Calculations on the reaction MoCp(CO)2(NO)(g) + 5 O2(g) → Mo(s) + 6 CO2(g) + CO(g) + 5/2 H2(g) + 1/2 N2(g) with rev-vdW-DF2 (remark: this method missed its lab check, putting depositions too far uphill) yield an electronic reaction energy of -20.53 eV, a reaction free energy with each gas at 1 bar (200 °C) of -23.14 eV, a reaction free energy with each gas at 1 bar (300 °C) of -23.60 eV and a reaction free energy with each gas at 1 bar (400 °C) of -24.07 eV.